Computed values

r2SCAN molecular dynamics gives the recoil ejection of O from the surface of bare α-Al2O3(0001) (kick along the outward normal to the O atom, which has 3 O-Al bonds to the surface and lies 0.14 Å below the highest atom, 1.37 nm² cell at 0 K, one trajectory after a recoil of 14.14 eV) a m(O) within the atomic spheres at t = 39.6 fs of 1.15 Bohr magnetons, a m(O) within the atomic spheres at t = 47.93 fs of 1.22 Bohr magnetons, a m(O) within the atomic spheres at t = 58.55 fs of 1.29 Bohr magnetons, a m(O) within the atomic spheres at t = 69.98 fs of 1.33 Bohr magnetons and a m(O) within the atomic spheres at t = 81.94 fs of 1.32 Bohr magnetons.

r2SCAN with HSE06 band edges predicts that a B_{O} center in o-HfO2 (Pca21) (on the 4a site with 3 Hf + 1 O neighbours at a mean 2.21 Å, with the pure elements as reservoirs) (remark: an unsure finite-size correction; not checked against measurements) has a defect formation enthalpy with the Fermi energy at midgap of 6.41 eV and a q minimizing the formation energy E_f(q) at E_F = E_g/2 above the VBM of 5 e.